Simulation summary

HCHO adsorbed on Mo/N-terminated β-Mo2N(001)
functional: detailed balance with unit sticking on optB88-vdW//rev-vdW-DF2
remark: the same calculation in rev-vdW-DF2 missed its lab check on binding energies
log10 k_des (s⁻¹) at 200 °C: -6.4
log10 k_des (s⁻¹) at 300 °C: -2.2
log10 k_des (s⁻¹) at 400 °C: 0.6